Relaxed structures from a DFT study of Al on Si's site next to interstitial O in SiC (P63mc); 4H polytype

They can include metastable forms, forms that only their symmetry keeps from distorting, and reference structures, such as a clean host or a free molecule. Many lattices were held, and may come from another functional. Learned potentials proposed many of the starting structures, and made any amorphous part.

A supercell with the defect (1 Al, 48 C, 1 O and 47 Si atoms, charge +1), relaxed in r2SCAN:
97
Lattice="9.2337 5.3311 0 -9.2337 5.3311 0 0 5.3311 10.0772" pbc="T T T"
Si -1.504 2.652 0.01
Si 0.006 5.326 0.004
Si 1.505 7.979 0.009
Si 4.616 7.969 0.007
Si -0.005 10.659 0.004
Si -6.314 5.195 0.138
Si -2.918 5.201 0.141
C -1.528 2.651 1.897
C 1.541 2.656 1.887
C 0.002 5.318 1.895
C 3.078 5.32 1.876
C 6.156 5.32 1.876
C -4.617 7.931 1.928
C -1.542 7.987 1.886
C 1.528 7.982 1.897
C 4.617 7.987 1.89
C -0.002 10.649 1.895
C -6.197 5.29 1.978
C -3.036 5.29 1.98
Si 0.008 1.762 2.526
Si -4.616 4.424 2.54
Si 1.543 4.432 2.515
Si 4.617 4.425 2.503
Si -6.168 7.095 2.536
Si -3.065 7.095 2.536
Si -0.007 7.093 2.525
Si 3.072 7.095 2.512
Si 6.163 7.094 2.512
Si -1.542 9.763 2.515
Si -1.5 4.408 2.572
Si 1.502 9.739 2.572
C -1.524 4.433 4.446
C 1.536 4.441 4.408
C -6.163 7.113 4.422
C -3.069 7.113 4.422
C -0.004 7.103 4.417
C 3.077 7.112 4.401
C 6.159 7.112 4.4
C -4.616 9.769 4.4
C -1.534 9.772 4.408
C 1.526 9.764 4.445
C 4.618 9.804 4.403
C 0.006 12.434 4.417
Si -3.068 5.343 5.038
Si 3.069 5.328 5
Si -7.697 8 5.041
Si -4.617 7.996 5.034
Si -1.536 8.001 5.041
Si 1.531 7.988 5.043
Si 4.617 8.039 4.97
Si 7.703 7.988 5.044
Si -3.069 10.659 5
Si 3.069 10.675 5.038
Si 0.006 5.334 5.051
Si -0.006 10.664 5.051
C 4.616 8.092 6.825
C 0.009 5.344 6.937
C -4.617 8.01 6.928
C -1.54 8.019 6.927
C 1.532 7.998 6.925
C -6.149 10.677 6.909
C -3.087 10.678 6.91
C -0.01 10.675 6.936
C 3.069 10.694 6.914
C 6.163 10.694 6.914
C -1.533 13.329 6.925
C 1.538 13.349 6.926
Si -4.619 11.646 7.238
Si -3.084 8.894 7.55
Si 3.05 8.927 7.531
Si 6.182 8.927 7.531
Si 4.616 11.562 7.549
Si -1.532 6.243 7.553
Si 1.546 6.232 7.562
Si -6.153 8.893 7.55
Si -0.002 8.897 7.561
Si -1.549 11.563 7.561
Si 1.529 11.574 7.553
Si 0 14.228 7.56
O -4.624 12.082 8.908
C -1.513 6.245 9.449
C 2.973 8.968 9.395
C 6.262 8.969 9.394
C 4.617 11.547 9.445
C 1.511 11.573 9.448
C 1.559 6.215 9.465
C -6.169 8.833 9.454
C -3.07 8.839 9.455
C -0.006 8.889 9.456
C -1.558 11.547 9.464
C 0.005 14.221 9.455
C -4.617 11.121 9.827
Si 1.544 8.012 10.073
Al 4.619 8.261 10.064
Si 3.047 10.687 10.057
Si 6.188 10.688 10.056
Si -1.543 13.344 10.071

A supercell with the defect (1 Al, 48 C, 1 O and 47 Si atoms, charge +1), relaxed in HSE06:
97
Lattice="9.2337 5.3311 0 -9.2337 5.3311 0 0 5.3311 10.0772" pbc="T T T"
Si -1.507 2.651 0.008
Si 0.007 5.327 0.003
Si 1.507 7.98 0.007
Si 4.617 7.969 0.007
Si -0.006 10.659 0.003
Si -6.324 5.191 0.142
Si -2.909 5.196 0.145
C -1.529 2.652 1.897
C 1.541 2.656 1.887
C 0.001 5.318 1.894
C 3.078 5.319 1.876
C 6.155 5.319 1.876
C -4.617 7.931 1.928
C -1.541 7.987 1.886
C 1.529 7.983 1.896
C 4.617 7.988 1.891
C -0.001 10.649 1.895
C -6.197 5.291 1.978
C -3.036 5.291 1.979
Si 0.008 1.762 2.525
Si -4.616 4.424 2.54
Si 1.543 4.432 2.514
Si 4.617 4.424 2.506
Si -6.168 7.096 2.537
Si -3.064 7.097 2.537
Si -0.007 7.093 2.525
Si 3.072 7.095 2.512
Si 6.162 7.095 2.513
Si -1.542 9.763 2.515
Si -1.5 4.409 2.574
Si 1.502 9.74 2.573
C -1.524 4.433 4.447
C 1.535 4.441 4.408
C -6.163 7.113 4.422
C -3.069 7.113 4.423
C -0.004 7.102 4.417
C 3.077 7.112 4.401
C 6.158 7.112 4.401
C -4.616 9.77 4.401
C -1.534 9.772 4.408
C 1.526 9.763 4.446
C 4.618 9.805 4.403
C 0.005 12.434 4.417
Si -3.068 5.344 5.037
Si 3.069 5.328 4.999
Si -7.697 8 5.04
Si -4.617 7.995 5.034
Si -1.536 8 5.041
Si 1.531 7.988 5.043
Si 4.617 8.04 4.97
Si 7.703 7.988 5.043
Si -3.069 10.659 4.999
Si 3.069 10.675 5.037
Si 0.006 5.333 5.051
Si -0.006 10.664 5.05
C 4.616 8.091 6.827
C 0.008 5.343 6.937
C -4.617 8.01 6.928
C -1.54 8.019 6.927
C 1.532 7.998 6.925
C -6.15 10.677 6.908
C -3.086 10.677 6.908
C -0.01 10.674 6.936
C 3.069 10.693 6.914
C 6.163 10.694 6.914
C -1.533 13.329 6.925
C 1.538 13.349 6.926
Si -4.619 11.646 7.228
Si -6.153 8.892 7.55
Si -3.084 8.893 7.549
Si 3.049 8.927 7.53
Si 6.182 8.927 7.53
Si 4.616 11.562 7.55
Si -1.532 6.243 7.553
Si 1.545 6.232 7.561
Si -0.002 8.897 7.561
Si -1.548 11.563 7.56
Si 1.529 11.573 7.553
Si 0 14.228 7.561
O -4.62 12.062 8.915
C -1.513 6.245 9.448
C 2.97 8.969 9.394
C 6.264 8.97 9.392
C 4.617 11.547 9.446
C 1.511 11.574 9.448
C 1.557 6.216 9.464
C -6.168 8.836 9.454
C -3.07 8.841 9.455
C -0.008 8.889 9.456
C -1.558 11.548 9.463
C 0.007 14.221 9.455
C -4.617 11.116 9.818
Si 1.541 8.013 10.072
Al 4.619 8.282 10.073
Si 3.046 10.689 10.056
Si 6.189 10.69 10.056
Si -1.54 13.345 10.071

A supercell with the defect (1 Al, 48 C, 1 O and 47 Si atoms, charge +1), relaxed in PBEsol:
97
Lattice="9.2337 5.3311 0 -9.2337 5.3311 0 0 5.3311 10.0772" pbc="T T T"
Si -1.505 2.655 0.01
Si 0.006 5.326 0.003
Si 1.506 7.982 0.009
Si 4.617 7.971 0.006
Si -0.004 10.66 0.003
Si -6.313 5.198 0.138
Si -2.918 5.207 0.141
C -1.528 2.65 1.897
C 1.541 2.655 1.887
C 0.002 5.317 1.894
C 3.078 5.319 1.876
C 6.155 5.318 1.876
C -4.618 7.928 1.937
C -1.541 7.985 1.886
C 1.528 7.981 1.897
C 4.617 7.987 1.891
C -0.002 10.648 1.894
C -6.198 5.289 1.983
C -3.034 5.289 1.985
Si 0.008 1.76 2.526
Si -4.616 4.425 2.537
Si 1.543 4.431 2.514
Si 4.617 4.425 2.504
Si -6.171 7.092 2.538
Si -3.062 7.093 2.538
Si -0.007 7.091 2.526
Si 3.072 7.094 2.512
Si 6.162 7.093 2.512
Si -1.542 9.762 2.514
Si -1.498 4.406 2.574
Si 1.5 9.737 2.573
C -1.524 4.431 4.449
C 1.534 4.44 4.407
C -6.164 7.113 4.424
C -3.068 7.113 4.424
C -0.004 7.101 4.416
C 3.077 7.111 4.4
C 6.159 7.111 4.4
C -4.616 9.768 4.4
C -1.533 9.771 4.407
C 1.526 9.762 4.447
C 4.618 9.807 4.402
C 0.006 12.433 4.417
Si -3.067 5.343 5.038
Si 3.068 5.327 4.999
Si -7.698 8 5.042
Si -4.617 7.994 5.035
Si -1.535 8 5.042
Si 1.532 7.986 5.044
Si 4.617 8.039 4.964
Si 7.703 7.986 5.044
Si -3.068 10.658 5
Si 3.068 10.674 5.037
Si 0.006 5.333 5.052
Si -0.005 10.664 5.052
C 4.616 8.097 6.82
C 0.008 5.344 6.938
C -4.618 8.009 6.928
C -1.539 8.019 6.928
C 1.532 7.997 6.926
C -6.153 10.674 6.907
C -3.084 10.675 6.908
C -0.01 10.674 6.937
C 3.069 10.695 6.914
C 6.163 10.694 6.914
C -1.534 13.328 6.925
C 1.537 13.349 6.927
Si -4.62 11.645 7.226
Si 3.051 8.926 7.529
Si 6.18 8.926 7.53
Si 4.616 11.562 7.549
Si -1.532 6.243 7.553
Si 1.545 6.232 7.562
Si -6.153 8.892 7.551
Si -3.084 8.894 7.55
Si -0.001 8.897 7.561
Si -1.548 11.563 7.561
Si 1.529 11.574 7.553
Si -0.002 14.229 7.561
O -4.629 12.093 8.899
C -1.513 6.247 9.448
C 2.969 8.969 9.395
C 6.266 8.97 9.393
C 4.618 11.546 9.445
C 1.511 11.574 9.448
C 1.557 6.216 9.463
C -6.168 8.832 9.453
C -3.07 8.84 9.454
C -0.005 8.89 9.456
C -1.555 11.549 9.462
C 0.005 14.222 9.454
C -4.617 11.138 9.83
Si 1.542 8.01 10.073
Al 4.62 8.263 10.071
Si 3.048 10.69 10.058
Si 6.189 10.69 10.057
Si -1.54 13.342 10.071

A supercell with the defect (1 Al, 48 C, 1 O and 47 Si atoms, charge +1), relaxed in RPBE:
97
Lattice="9.2337 5.3311 0 -9.2337 5.3311 0 0 5.3311 10.0772" pbc="T T T"
Si -1.505 2.654 0.01
Si 0.006 5.327 0.003
Si 1.506 7.982 0.009
Si 4.617 7.97 0.006
Si -0.004 10.66 0.003
Si -6.317 5.196 0.14
Si -2.915 5.204 0.143
C -1.528 2.65 1.897
C 1.541 2.655 1.887
C 0.002 5.317 1.894
C 3.078 5.319 1.876
C 6.155 5.318 1.876
C -4.618 7.929 1.937
C -1.541 7.986 1.886
C 1.528 7.981 1.897
C 4.617 7.987 1.89
C -0.002 10.648 1.894
C -6.198 5.289 1.984
C -3.034 5.289 1.986
Si 0.008 1.76 2.526
Si -4.616 4.425 2.538
Si 1.543 4.431 2.514
Si 4.617 4.425 2.505
Si -6.171 7.093 2.538
Si -3.062 7.094 2.538
Si -0.007 7.092 2.526
Si 3.072 7.094 2.512
Si 6.162 7.094 2.512
Si -1.542 9.762 2.514
Si -1.497 4.406 2.574
Si 1.5 9.737 2.573
C -1.524 4.432 4.449
C 1.534 4.44 4.406
C -6.164 7.113 4.423
C -3.068 7.114 4.424
C -0.004 7.102 4.416
C 3.076 7.111 4.4
C 6.159 7.111 4.4
C -4.616 9.769 4.4
C -1.533 9.771 4.407
C 1.526 9.762 4.447
C 4.618 9.807 4.402
C 0.006 12.433 4.416
Si -3.067 5.343 5.038
Si 3.068 5.327 4.998
Si -7.698 8 5.041
Si -4.617 7.995 5.034
Si -1.535 8 5.042
Si 1.531 7.986 5.044
Si 4.617 8.039 4.963
Si 7.703 7.986 5.044
Si -3.068 10.658 4.999
Si 3.068 10.674 5.037
Si 0.007 5.333 5.052
Si -0.006 10.664 5.052
C 4.616 8.098 6.82
C 0.008 5.343 6.938
C -4.617 8.01 6.928
C -1.539 8.019 6.928
C 1.532 7.997 6.926
C -6.153 10.673 6.906
C -3.083 10.675 6.907
C -0.01 10.674 6.937
C 3.069 10.695 6.914
C 6.163 10.695 6.914
C -1.534 13.328 6.925
C 1.537 13.349 6.927
Si -4.62 11.644 7.223
Si -3.084 8.894 7.55
Si 3.051 8.927 7.53
Si 6.18 8.926 7.53
Si 4.616 11.562 7.55
Si -1.532 6.243 7.553
Si 1.545 6.231 7.562
Si -6.153 8.892 7.55
Si -0.001 8.897 7.561
Si -1.548 11.563 7.561
Si 1.529 11.574 7.553
Si -0.002 14.229 7.561
O -4.627 12.088 8.902
C -1.513 6.247 9.448
C 2.97 8.969 9.395
C 6.265 8.97 9.393
C 4.617 11.546 9.445
C 1.511 11.575 9.447
C 1.558 6.216 9.463
C -6.168 8.832 9.452
C -3.07 8.839 9.453
C -0.005 8.89 9.455
C -1.556 11.549 9.462
C 0.005 14.222 9.454
C -4.617 11.127 9.834
Si 1.542 8.01 10.073
Al 4.62 8.269 10.075
Si 3.047 10.689 10.057
Si 6.189 10.69 10.056
Si -1.541 13.343 10.071
